DFT results

| Crystal | Symmetry | Case | Method | Remark | Result | expt. |
|---|---|---|---|---|---|---|
| InGa$_{3}$N$_{3}$Sb | No. 25 | under uniaxial strain of +0.8% in the [100] direction | MACE-MPA-0 (machine-learned potential) | - | volume 16.1 Å³ per atom | - |
| SrCo$_{2}$P$_{2}$ | No. 139 | under uniaxial strain of +1.6% in the [001] direction | LDA | - | net moment 0.00 μB per atom | - |
| ReSeO$_{6}$ | No. 191 | - | TPSS | doubtful | density of states within about 0.4 eV of the Fermi level 0.196 states/eV per atom | - |
| HfZrI$_{8}$ | No. 3 | - | LDA | - | calculated smallest direct gap 1.601 eV | - |
| Mg$_{4}$SSe$_{2}$Te | No. 8 | - | r²SCAN | - | mean distance from the Mg site to its 4 nearest neighbours 2.599 Å | - |
| Li4TaBiNb2O12 | R3 | +3% uniaxial strain along [0001] | r2SCAN+D3(BJ) | - | energy relative to the unstrained cell 6.334 meV/atom; uniaxial stress, positive in tension 6.443 GPa | - |
| ZrVAl$_{6}$ | No. 123 | sheared by +1.5% between the [110] and [001] axes | GGA-PBEsol | - | density of states within about 0.2 eV of the Fermi level 0.633 states/eV per atom; spin polarisation near the Fermi level 31.45 %; largest spin moment on one atom 1.299 μB; energy relative to the unstrained cell 0.970 meV/atom; shear stress 1.308 GPa | - |
| GaAl$_{2}$N$_{3}$ | No. 164 | +2.4% isotropic strain within the (10$\bar{1}$0) plane | GGA-PBEsol | - | volume 9.0 Å³ per atom | - |
| MoOS | No. 129 | - | LDA+U | - | density of states within about 0.2 eV of the Fermi level 0.532 states/eV per atom | - |
| Mn$_{2}$Co$_{2}$V$_{2}$O$_{9}$ | No. 165 | - | PBE+U | - | net moment 1.07 μB per atom | - |
| La2O2In2Se3S | - | sheet | GGA-PBE | - | mean distance to the nearest neighbour 2.527 Å; height between the outermost atoms 12.50 Å; lattice constant a 3.935 Å; mean distance from the In site to its first shell of neighbours 2.774 Å | - |
| CsO$_{3}$Cl | No. 160 | same cell size and shape as RbO$_{3}$Cl | LDA | - | bulk modulus 50 GPa | - |
| anatase TiO2 | I41/amd | +2.4% biaxial strain in the (001) plane | GGA-PBE | - | lattice constant a 3.894 Å; lattice constant c 9.405 Å; density 3.720 g/cm³; mean distance to the nearest neighbour 1.978 Å; shortest distance from Ti to its first shell of neighbours 1.978 Å; longest distance from Ti to its first shell of neighbours 1.982 Å | unstrained TiO2 (anatase, I41/amd): a = 3.784, c = 9.515 Å, density = 3.9 g/cm³ (specific gravity) |
| CaCdCo$_{5}$Zn$_{5}$ | No. 156 | - | GGA-PBEsol | - | volume 14.3 Å³ per atom | - |
| Sn$_{2}$Zn$_{3}$O$_{5}$ | No. 44 | - | GGA-PBEsol | - | volume 15.1 Å³ per atom | - |
| Ta2CS | R-3m | -3.6% biaxial strain in the (10-10) plane, other dimensions held | PET-OMAD-S (machine-learned potential) | without LO-TO splitting | top optical phonon 757 cm⁻¹ | - |